DFT results

a-InGaZnO₄ obtained at a quenching rate of 270 K ps⁻¹, Ga atom (bonded to 4 O; 3.36 Å from the defect) at interstitial H (charge -1; as a hydroxyl; nearest metals Zn at 2.5 Å, In at 2.7 Å, Ga at 2.9 Å, In at 3.0 Å and In at 3.0 Å) by LAK on r2SCAN geometries (remark: such values missed their lab check; a learned potential made the glass; it may ionize in a larger cell; metals trap two of the electrons, and in HSE06 such forms are almost never as stable as charge +1; the sign means little, as η is near 1) → NQCC C_Q for Ga-71 -11.6 MHz
non-crystalline Ga₂O₃, Ga atom (bonded to 4 O at 1.83 to 1.90 Å), melt-quench model no. 2, without defects by r2SCAN with semicore states (remark: such values missed their lab check; a learned potential made the glass) → NQCC C_Q for Ga-71 -20.1 MHz